Calculated properties

At the DD-PBE0 on HSE06 geometries level, vanadium on the silicon site next to an interstitial hydrogen atom in 4H-carborundum (4H polytype, charge -1, spin 1/2, on the hexagonal site of Si, about Cs symmetry, nucleus: V with 1 H at 1.66 Å and 4 C at 1.97 to 2.07 Å, part of the defect and with the most spin) (remark: transition-metal guests' couplings missed their lab check; a mean over unlike nuclei or directions; the orbital term is left out, and may be large) shows an isotropic ⁵¹V hyperfine coupling constant of -68.5 MHz and a dipolar ⁵¹V hyperfine coupling T (A∥ = a_iso + 2T) of -88.8 MHz.

At the r2SCAN level, copper on the zirconium site (Cu(Zr)) in monoclinic zirconium oxide (P2_1/c) (charge state -1) (remark: such values missed their lab check, which had only other elements; the ground state's spin is unsure) shows a Zr 3d BE(defective) − BE(pristine), initial state only, single atom, higher-valued of 2 kinds of site at 4.1 Å from the defect centre of -0.34 eV.

At the optB88-vdW on rev-vdW-DF2 geometries level, an ordered monolayer of the thiol C12H10S (R-SH → RS* + ½ H2, R = biphenyl-4-yl) on bare Ni(111) (3.21 molecules per nm², 1 per cell) (remark: not checked against measurements) shows an average reaction energy per adsorbate (uncoated surface and gas as reference, negative = favourable) of -2.59 eV.

According to LAK on r2SCAN geometries, an O atom (bonded to 1 In and 3 Zn at 1.92 to 2.19 Å) in a-InZnO (In:Zn = 1:3) (defect-free, melt-quenched sample 6) (remark: such values missed their lab check; a learned potential made the glass) has a ¹⁷O QCC (C_Q) of 2.04 MHz.

At the RPBE//rev-vdW-DF2 level, BH3 adsorbed on Mo(110) precovered with 2.3 acac per nm² (1.75 nm² cell, acac: acetylacetonate) (remark: the same calculation in rev-vdW-DF2 missed its lab check on clean surfaces; the layer has a lower arrangement that the search missed; the clean surface's cell may differ in width) shows a ΔΔE_ads vs. clean surface (positive = weaker binding) of 0.24 eV.

At the r2SCAN level, an O vacancy with one H 2.8 Å away (charge 0; as H on metal; the missing O was bonded to 1 Ga and 3 Zn; the metals nearest to the vacant site are Zn at 1.9 Å, In at 2.2 Å, Zn at 2.6 Å, Zn at 2.7 Å and Zn at 3.1 Å) in amorphous InGaZnO4 generated with a cooling rate of 3 K/ps (remark: not checked against measurements; a learned potential made the glass; it may ionize in a larger cell; this form is never the stable one in HSE06) shows a standard deviation of the full EPR spectrum due to In, Ga and H hyperfine splittings of 175.3 mT, an rms width of the whole ESR spectrum from In, Ga and H hyperfine coupling with the dominant nucleus omitted of 19.9 mT and a participation ratio P of the spin distribution (~170-atom cell, whole cell = 1) of 0.073.

At the RPBE+D4 level, substitutional Cl on the Al sublattice at the NiAl(110)/bilayer graphene coincidence interface (one solute atom per 1.04 nm², matched at 9:20 surface cells, rotated by 30°, graphene strained by 0.8% and -1.2%) (remark: the same calculation in r2SCAN missed its lab check; an idealized interface, with no sites tried inside the graphene) shows a Rice-Wang change in cleavage work per impurity atom (negative when embrittling), impurity left on the NiAl side of the cleaved interface of -0.41 eV.

At the dielectric-dependent range-separated hybrid r2SCAN level, one Al adatom on the Se-terminated face of free-standing Janus MoSSe monolayer (2H phase) (remark: such values missed their lab check) shows a (+/0) thermodynamic transition level above the valence band edge of 1.78 eV, a (+/0) thermodynamic transition level below the conduction band edge of 0.81 eV and a vacuum-aligned ε(+1/0) of -4.55 eV.

At the binary-encounter-Bethe (BEB) theory on G0W0 levels//ωB97X-D3(BJ) level, gaseous AsMe2(iPr) (name: isopropyldimethylarsine) (remark: not checked against measurements) shows a total EI cross section (10 eV) of 0.363 Å², a total EI cross section (12 eV) of 1.19 Å², a total EI cross section (15 eV) of 3.30 Å², a total EI cross section (20 eV) of 8.01 Å², a total EI cross section (30 eV) of 14.5 Å² and a total EI cross section (50 eV) of 19.3 Å².

According to r2SCAN, an In atom (bonded to 6 O; 3.57 Å from the defect) at interstitial H (charge -1; as H on metal; nearest metals Zn at 1.7 Å, In at 1.9 Å, In at 2.3 Å, In at 3.1 Å and In at 3.4 Å) in a-InZnO (In:Zn = 5:1) (remark: such values missed their lab check, which had only other elements; a learned potential made the glass; usually not the lowest form at this charge) has a nuclear quadrupole interaction constant C_Q(¹¹⁵In) of 168 MHz and a quadrupole asymmetry parameter η of 0.68.

According to LAK on r2SCAN geometries, an O atom (bonded to 3 In at 2.23 Å) in amorphous oxide with a metal composition of In:Ga:Zn = 4:1:1 (defect-free, melt-quenched sample 7) (remark: such values missed their lab check; a learned potential made the glass) has a ¹⁷O QCC (C_Q) of 3.15 MHz.

At the PW6B95-D3(BJ) on a saddle from the learned potential OrbMol-v2 level, the vapor-phase protolysis Ir(hfac)(CO)2 + HCOOH -> Ir(HCOO)(CO)2 + Hhfac (Hhfac: hexafluoroacetylacetone (enol), hfac: hexafluoroacetylacetonate) (remark: not checked against measurements; DFT didn't confirm this saddle) shows an electronic energy of the singlet transition state relative to the separated reactants of 18.4 kJ/mol.